{"formula": "PtCuAl4", "sg": "P4/mmm", "xc": "r²SCAN, from the Fermi surface", "⟨ħω_p⟩ [eV]": 7.44}
{"formula": "Ba2AgAl7", "sg": "P-4m2", "xc": "r²SCAN, from the Fermi surface", "⟨ħω_p⟩ [eV]": 3.50}
{"formula": "L12 ScIr3", "sg": "Pm-3m", "xc": "r²SCAN, from the Fermi surface", "⟨ħω_p⟩ [eV]": 6.28}
{"formula": "Ta4Nb2W3", "sg": "I4/mmm", "xc": "r²SCAN, from the Fermi surface", "⟨ħω_p⟩ [eV]": 7.14}
{"formula": "CoGaAl", "sg": "Pmmm", "xc": "r²SCAN, from the Fermi surface", "⟨ħω_p⟩ [eV]": 5.88}
{"formula": "Heusler Ir2MnGa", "xc": "r²SCAN, from the Fermi surface", "⟨ħω_p⟩ [eV]": 4.51}
{"formula": "FeCo4Al", "sg": "C2/m", "xc": "r²SCAN, from the Fermi surface", "⟨ħω_p⟩ [eV]": 5.72}
{"formula": "Pt5B2", "sg": "C2/c", "xc": "r²SCAN, from the Fermi surface", "⟨ħω_p⟩ [eV]": 5.03}